{"formula": "Au6GaZn5", "sg": "Cmmm", "xc": "r²SCAN", "L*": 87, "CIE a*": 1, "colour coordinate b*": 1, "CIELAB chroma C*": 2}
{"formula": "PdRhRu", "sg": "P4/nmm", "xc": "r²SCAN", "L*": 91, "CIE a*": 0.00, "colour coordinate b*": 3, "CIELAB chroma C*": 3}
{"formula": "BiIn6Mg", "sg": "C2/m", "xc": "r²SCAN", "L*": 91, "CIE a*": 0.00, "colour coordinate b*": 0.00, "CIELAB chroma C*": 1}
{"formula": "GaNi2Pd", "sg": "P4/mmm", "xc": "r²SCAN", "L*": 86, "CIE a*": 0.00, "colour coordinate b*": 4, "CIELAB chroma C*": 4}